DFT results

Crystal & Symmetry & System & Method & Result \\
\hline
Ga$_{2}$TeSe & - & free-standing 2D crystal, biaxially strained in plane by +3% & revPBE & lowest ω$_{opt}$(Γ) (< 0 if imaginary) 43.79 cm-1 \\
tin germanide (SnGe$_{3}$) & P-4m2, No. 115 & - & SevenNet-l3i5 (machine-learned potential) & bulk modulus B$_{0}$ 56 GPa \\
TaSiC2 & P3m1 & - & r2SCAN & volume per atom 12.2 Å^3/atom \\
lead titanium zirconium oxide (Pb$_{2}$TiZrO$_{6}$) & P4/mmm, No. 123 & - & LDA & E$_{form}$ -2.73 eV/atom \\